Computed values

aqueous HfF3-OHf(OH)3, before any attack on the bond shown by the dash; B3LYP-D4/C-PCM; distance between the central Hf and the leaving O: 1.922 Å
protonolysis reaction Hf(CH3O)4(g) + HI(g) → Hf(CH3O)3I(g) + CH3OH(g); ωB97X-D3(BJ); d(Hf-O) for the reacting bond of reactant 1: 1.93 Å; Mayer bond order (MBO) of the reactive Hf–O bond in the first reactant: 0.98; Hirshfeld atomic charge on hafnium in reactant 1: 0.88 e; R_H–I (reacting bond in reactant 2): 1.61 Å; Mayer bond order of the reacting H-I bond in the second reactant: 0.99
second TS in the aqueous Hf-O bond-breaking reaction between HF and the HfF3-OHf(OH)3 cluster model of HfO2, 3 further explicit waters, etchant at 1 mol/L, a path on which the metal first binds the new group; at this point: Hf-O breaks; B3LYP-D4/C-PCM; distance between the central Hf and the leaving O: 3.220 Å; magnitude of the unstable-mode frequency: 98 cm⁻¹
an NbOI2-type monolayer of HfOCl2, relaxed from a polar start; r2SCAN+rVV10 (remark: not checked against measurements; it has no polar well; another form is lower than the polar one); Hf–O bond length at 6-coordinated Hf: 1.96 Å; Hf–Cl bond length at 6-coordinated Hf: 2.54 Å
intermediate in the gas-phase ligand-exchange reaction Hf(CH3O)4 + AlCl3 → Hf(CH3O)3Cl + Al(CH3O)Cl2, in the singlet state, with the new bonds and those yet to be cleaved; ωB97X-D3(BJ); Hf-O bond length (bond that breaks during the reaction): 2.14 Å; Mayer bond order for the hafnium–oxygen bond that undergoes cleavage in the reaction: 0.50; Al-Cl bond length (bond that breaks during the reaction): 2.18 Å; Mayer bond order for the aluminum–chlorine bond that undergoes cleavage in the reaction: 0.86; hafnium–chlorine distance for the bond that the reaction forms: 2.75 Å; Mayer bond order of the new Hf–Cl bond made by the reaction: 0.31
transition state 3 in the aqueous-phase Hf–O scission of the HfO2 model cluster Hf(OH)3-OHf(OH)3 by HF, 4 further explicit waters, etchant at 1 mol/L, a path on which the metal first binds the new group; at this point: Hf-O breaks; B3LYP-D4/C-PCM; distance between the central Hf and the leaving O: 2.834 Å; magnitude of the unstable-mode frequency: 105 cm⁻¹
the third intermediate in the aqueous cleavage of the Hf-O bond of HfF3-OSi(OH)3 (a cluster model of a silicate of Hf) by HF2⁻, 3 further explicit waters, etchant at 1 mol/L, a path on which the metal first binds the new group; at this point: with the bond whole and a new group other than water on the metal; B3LYP-D4/C-PCM; distance between the central Hf and the leaving O: 2.291 Å